zircon-type TbVO₄ (110) on a cuprite Cu₂O (111) substrate by r²SCAN+rVV10 with HSE06 band edges (remark: 4f levels left out) → valence band offset of TbVO₄ with respect to Cu₂O -3.11 eV, conduction band offset of TbVO₄ with respect to Cu₂O -0.605 eV